First-principles data

[GGA-PBE] CuSn₄, film, in (110) orientation,, thickness of about 8 Å, with substitution of the outermost Sn by Al: theoretical band gap = 0.00 eV
[GGA-PBE] CdIn₂, film, in (001) orientation,, parent-cubic {111} orientation, with a thickness of about 8 Å: electron work function = 4.07 eV
[GGA-PBE] YGa2, (11-20) film, about 13 Å thick, with Si for the outermost Ga: N(E) within ~0.2 eV of EF = 0.475 states/eV per atom
[PET-MAD-S 1.6 (machine-learned potential)] MoSTe, sulfur-site selenium in a sheet, substitution level 1/12: substitutional energy = 0.19 eV
[rev-vdW-DF2] W₂STe₃ (P3m1), sulfur-site chlorine, substitution level 1/4: substitutional energy = 1.22 eV
[DFT-LDA] alpha-cristobalite SiO₂ (P4₁2₁2), (100) slab, 7.5-Å-thick slab: valence band maximum below the vacuum level = 8.31 eV; vs experiment: SiO2 (amorphous): ionisation energy = 9.4 eV
[GGA-PBEsol] Sc₃InAlN₅ (Cm), (010) slab, 8.9-Å-thick slab: mean NN distance = 2.127 Å, vertical distance between the film's topmost and bottommost nuclei = 6.769 Å, closest atom–atom distance = 2.054 Å
[r²SCAN] InGaAl₄As₆ (P2), arsenic-site antimony (next to 4 Al), substitution level 1/12: substitutional energy = 0.94 eV